DFT results

LAK on r2SCAN geometries run on amorphous InGaZnO4 quenched at 3 K/ps, O atom (bonded to 2 Ga and 1 Zn at 1.83 to 2.04 Å), quenched structure 4, no defects (remark: such values missed their lab check; a learned potential made the glass) finished: NQCC C_Q for ¹⁷O = 4.25 MHz